First-principles data

With r²SCAN+SOC, we obtain for Ni₃Sn (space group #194) (remark: not checked against measurements) a (ρ₀λ)_a, constant mean free path of 19.7 ×10⁻¹⁶ Ω m², a (ρ₀λ)_c, constant mean free path of 7.70 ×10⁻¹⁶ Ω m² and a product of bulk resistivity and electron mean free path, averaged over current directions, with constant mean free path of 13.0 ×10⁻¹⁶ Ω m².
Calculations on a single In adatom on the Cu(100) surface (no chemical reaction with the support) with DFT (PBEsol) (remark: the same calculation in r2SCAN+rVV10 missed its lab check) yield an E_bind vs. free atom (> 0 if bound) of 3.13 eV.
With DFT (r2SCAN), we obtain for HfO₂ in the polar orthorhombic phase (space group Pca2_1, No. 29) with uncompensated V_O on 1.56% of O sites ((111) film at 0% biaxial strain, Hf32O63 cell, uniform polarization reversal with oxygen crossing the cation planes, through Pbcm) (remark: the same calculation in r2SCAN+rVV10 missed its lab check; real films switch at far lower fields) an intrinsic coercive field for forward switching, from the steepest slope of the energy path of 18.3 MV/cm and an intrinsic E_c from the steepest slope of the path (backward) of 18.9 MV/cm.
Calculations on the reaction cyclo[C(CCH)CHCHCHCH]* → cyclo[C(CCH)CCHCHCH]* + H* on Al/Co-terminated CoAl(110) with harmonic transition-state theory on optB88-vdW//rev-vdW-DF2 (remark: the same calculation in rev-vdW-DF2 missed its lab check on barriers) yield a log10 of the forward rate coefficient in s⁻¹ at 200 °C of 8.0, a log10 of the forward rate coefficient in s⁻¹ at 300 °C of 9.0, a log10 of the forward rate coefficient in s⁻¹ at 400 °C of 9.7 and a log10 of the reverse rate coefficient in s⁻¹ per surface site at 300 °C, for unit coverages of the reacting species of 7.4.
With HSE06 on r²SCAN+rVV10 geometries, we obtain for Lu-doped layered hexagonal AlN (8.33% of cation sites, layers held flat) (film constrained in plane to the (0001) net of the wurtzite phase, equibiaxial strain +2%, alloy modeled by one Al₄₄Lu₄N₄₈ SQS) (remark: this method missed its lab check) a calculated band gap (counting any defect levels) of 4.1 eV.
Calculations on the wet-etch step in which aqueous H₂O₂ breaks the Ti-O bond of the TiO₂ cluster model Ti(OH)₃-OTi(OH)₃ while keeping its own O-O bond (3 additional explicit water molecules, 1 M etchant, pathway in which the metal first binds the incoming group) with ωB97M-V/SMD//B3LYP-D4 (remark: this method missed its lab check; includes the metal's uptake of water; the metal may hold too few waters; forms with a further bridge, which can be much lower, were left out) yield an E_el(reactant complex) − E_el(separated reactants) of -59.5 kJ/mol, an electronic energy of the first saddle point (Ti–O bond formation) measured from the separated reactants of -53.9 kJ/mol, a relative electronic energy of IM1 with the bond uncleaved and a new non-water group on the metal center (separated reactants as zero) of -65.1 kJ/mol, an electronic energy of the second transition state (2 hydrogen transfers) with respect to the isolated reactants of -0.2 kJ/mol, an IM2 electronic energy vs. isolated reactants (non-water ligand added to metal, target bond unbroken) of -75.9 kJ/mol and an electronic energy of the third transition state relative to the separated reactants (Ti-O forms and H transfer) of -61.9 kJ/mol.
With HSE06 ΔSCF, we obtain for an In atom (bonded to 2 O at 2.15 to 2.18 Å and 1 Al at 2.68 Å; 1.3 Å from the defect's centre; 1.1 Å into the amorphous Al2O3 from the interface) at an O vacancy (charge 0; 2.0 Å into the amorphous Al2O3 from the interface) in a stack of amorphous Al2O3 on amorphous InGaZnO4 (remark: atoms' shifts narrowly missed their lab check; one small model of the interface; includes a wider rearrangement of the stack; the band offset between the layers probably has the wrong sign; not converged with the cell's size) an In 3d binding energy shift relative to the average inside the defect-free amorphous InGaZnO₄ of 0.14 eV.
With hybrid DFT (HSE06), we obtain for Pd on Si's site in 4H-SiC (space group P63mc) (on the hexagonal site of Si, net spin 1 μB at charge +1 and 2 μB at charge 0) an offset ΔQ of the potential energy curve minima for charge states +1 and 0 of 0.73 amu^½ Å and a largest atomic displacement between the +1 and 0 charge states of 0.09 angstrom.